reaction Co(CO)3(NO)(g) + Si2Cl6(g) + 4 H2(g) → CoSi2(s) + 3 CO(g) + 1/2 N2(g) + 6 HCl(g) + H2O(g) by optB88-vdW//rev-vdW-DF2 (remark: this method missed its lab check, putting depositions too far uphill) → ZPE-uncorrected reaction energy (electronic energies only) 3.88 eV, Gibbs free energy change at 200 °C for gaseous reactants and products each at 1 bar 0.72 eV, Gibbs free energy change at 300 °C for gaseous reactants and products each at 1 bar 0.07 eV, Gibbs free energy change at 400 °C for gaseous reactants and products each at 1 bar -0.57 eV